Q: What does r²SCAN + spin-orbit coupling give for MgCu4Sn (space group F-43m) (r2SCAN structure)?
A: The ⟨v_F⟩ is 8.58 ×10⁵ m/s.

Task: estimate the optB88-vdW//rev-vdW-DF2 result for atomic H on CN-precovered Ru(0001) (3.9 CN/nm²) (1.02 nm² cell) (remark: the same calculation in rev-vdW-DF2 missed its lab check on clean surfaces).
Answer: ΔE_form, H2(g) reference -0.42 eV and adsorption energy difference from the bare surface (positive if weaker) 0.14 eV

Q: What does ωB97M-V//ωB97X-D3(BJ) give for the gas-phase dissociative ionization e⁻ + Zr(SMe)4 → Zr(SMe)3 + SMe⁺ + 2 e⁻ (remark: not checked against measurements)?
A: The E_th (thermochemical, 0 K) is 12.83 eV.

Q: What does r²SCAN+rVV10 with PBEsol's Born charges and ε∞ give for rutile-phase TiO2 containing 1 Mg in place of Ti and 1 vacant O site per 8 formula units (lowest arrangement found, (110) film at +2% biaxial strain, space group P1, the ideal rutile cell's axes a ≤ b, single domain at 0 K and fixed strain) (remark: this method missed its lab check; for one orientation of the dopants; the cell is polar, so this may be a frozen ferroelectric's response; undoped rutile TiO2 comes out much too soft)?
A: The mean static relative permittivity is 108, the zero-frequency dielectric constant for E ⊥ film plane is 49.3, the static dielectric constant ε_0 in the a direction is 52.5, the zero-frequency dielectric constant for E ∥ b is 59.5 and the c-axis static κ is 211.